ordered YSe0.8S0.2 (I4/mmm) was studied in r²SCAN, where its wavelength of the dip in R(λ) equals 400 nm and its reflectivity at the dip wavelength equals 6 %.
Within r²SCAN, CaSc6Se8 (Fm-3m) is found to have a wavelength of the dip in R(λ) of 660 nm and a reflectivity at the dip wavelength of 5 %.